Simulation summary

Formula & Space group & Case & Functional & Result \\
\hline
AgTi$_2$ & I4/mmm & - & DFT (PBEsol) & ρ$_{0λ}$ within the basal plane 16.03 10⁻¹⁶ Ω m²; bulk resistivity × MFP, c direction 9.929 10⁻¹⁶ Ω m² \\
Cu$_3$Pt & P$\bar{6}$m2 & - & DFT (PBEsol) & ρ$_{0λ}$ within the basal plane 6.897 10⁻¹⁶ Ω m²; bulk resistivity × MFP, c direction 11.04 10⁻¹⁶ Ω m² \\
fluorite-type LaH2 & Fm-3m & +1% biaxial strain in the (001) plane, other dimensions held & DFT (r2SCAN) & ρ$_{0λ}$ within the basal plane 17.73 10⁻¹⁶ Ω m²; bulk resistivity × MFP, c direction 17.33 10⁻¹⁶ Ω m²; strain energy E$_s$ 1.360 meV/atom; average of the two in-plane principal stresses (tension taken as positive) 1.393 GPa \\
ScC2 & P6/mmm & on the lattice of ScB2 & r2SCAN+D3(BJ) & ρ$_{0λ}$ within the basal plane 5.033 10⁻¹⁶ Ω m²; bulk resistivity × MFP, c direction 9.728 10⁻¹⁶ Ω m² \\
AgCu$_2$Rh & P3m1 & lattice parameters set to Ru$_2$RhAg values & DFT (r2SCAN) & ρ$_{0λ}$ within the basal plane 6.752 10⁻¹⁶ Ω m²; bulk resistivity × MFP, c direction 14.67 10⁻¹⁶ Ω m² \\
In & I4/mmm & - & DFT (PBE) & ρ$_{0λ}$ within the basal plane 6.646 10⁻¹⁶ Ω m²; bulk resistivity × MFP, c direction 7.491 10⁻¹⁶ Ω m² \\
CuRu & P$\bar{6}$m2 & - & DFT (PBEsol) & ρ$_{0λ}$ within the basal plane 4.171 10⁻¹⁶ Ω m²; bulk resistivity × MFP, c direction 5.776 10⁻¹⁶ Ω m² \\
Pd & Fm$\bar{3}$m & uniaxially strained by +1.2% along [001] & DFT (LDA) & ρ$_{0λ}$ within the basal plane 4.061 10⁻¹⁶ Ω m²; bulk resistivity × MFP, c direction 4.017 10⁻¹⁶ Ω m²; strain energy E$_s$ 0.674 meV/atom; uniaxial tensile stress (negative in compression) 1.202 GPa \\
AlB2-type B$_2$V & - & - & DFT (PBEsol) & ρ$_{0λ}$ within the basal plane 7.514 10⁻¹⁶ Ω m²; bulk resistivity × MFP, c direction 6.225 10⁻¹⁶ Ω m² \\
B2 MgLa & Pm-3m & +2% uniaxial strain along [001] & DFT (PBEsol) & ρ$_{0λ}$ within the basal plane 14.37 10⁻¹⁶ Ω m²; bulk resistivity × MFP, c direction 14.18 10⁻¹⁶ Ω m²; strain energy E$_s$ 0.854 meV/atom; uniaxial tensile stress (negative in compression) 0.455 GPa \\
CNV$_2$ & P$\bar{6}$m2 & - & DFT (r2SCAN) & ρ$_{0λ}$ within the basal plane 14.60 10⁻¹⁶ Ω m²; bulk resistivity × MFP, c direction 4.190 10⁻¹⁶ Ω m² \\
Ga$_3$Nb & I4/mmm & - & DFT (PBEsol) & ρ$_{0λ}$ within the basal plane 51.36 10⁻¹⁶ Ω m² \\